First-principles data

DFT (r2SCAN) predicts that the (As_Ga + V_Ga) complex in zinc-blende GaAs (charge -1) (remark: such values missed their lab check; one k-point can split like atoms by about 0.3 eV) has an As 3d binding energy shift relative to defect-free bulk in the initial-state approximation (single atom 1.2 Å from the defect centre) of 0.09 eV, an As 3d binding energy shift relative to defect-free bulk in the initial-state approximation (single atom 2.0 Å from the defect centre) of 1.78 eV, an initial-state As 3d core-level binding-energy shift relative to the perfect crystal, averaged over 2 atoms 3.0 Å from the defect center of -0.92 eV, an initial-state As 3d core-level binding-energy shift relative to the perfect crystal, averaged over 2 atoms 3.2 Å from the defect center of 0.52 eV, an As 3d binding energy shift relative to defect-free bulk in the initial-state approximation (single atom 3.9 Å from the defect centre) of -0.78 eV and an As 3d binding energy shift relative to defect-free bulk in the initial-state approximation (single atom 4.3 Å from the defect centre) of 0.55 eV.